Simulation summary

GaSc₅N₆ (#12) / DFT-r2SCAN / average electron effective mass 0.28 m_e
AlB₅N₆ (#38) / PBE+D3(BJ) / average electron effective mass 0.65 m_e
ordered AlP₀.₈As₀.₂ (#44), -2% uniaxial strain along [100] / DFT-r2SCAN / average electron effective mass 0.33 m_e
Ga3AsP2O12 (C2), -1.6% biaxial strain in the (001) plane / DFT-PBEsol / average electron effective mass 0.58 m_e